DFT results

CH2C(O)CHC(CH2)O* dissociation to CH2C(O)CHC(CH)O* + H* on N/Rh(111) with 4.0 N atoms/nm², supercell area of 1.01 nm² / RPBE//rev-vdW-DF2 (remark: not checked against measurements) / reaction energy (each species adsorbed separately) 0.75 eV
wz-CoO(0001) with 5.7 bridging OH nm⁻², as a model of the native oxide on cobalt, reaction C2H3O2* + H2 → AcOH + H* at a full inhibitor layer of acetic acid (bound by AcOH + OH* → C2H3O2* + H2O; 5.7 per nm²), surface cell area 1.40 nm² / r2SCAN+rVV10 (remark: this method missed its lab check on layers' densities and losses) / reaction energy (from the separated reactants to the adsorbed products) 0.57 eV / reaction energy (from the separated reactants to the separated products) 2.08 eV / desorption energy of the gaseous product 1.51 eV